NaF3(11-20) surface in R-3m, 7.4 Å film by DFT-HSE06 -> conduction band minimum below the vacuum level 5.13 eV
Ti2TaRuAl4 in Pmm2, neutral antisite titanium on the tantalum sublattice, 32-atom cell by DFT-HSE06 -> density of states within about 0.4 eV of the Fermi energy 0.478 states/eV per atom